Computed values

SrPtGe [Pnma], compare: structure by PBE against the same structure -> PBE energy relative to the lower-energy structure reported in the trial 106 meV/atom
PtGa [P213], compare: structure by PBE against the same structure -> PBE energy relative to the lower-energy structure reported in the trial 21 meV/atom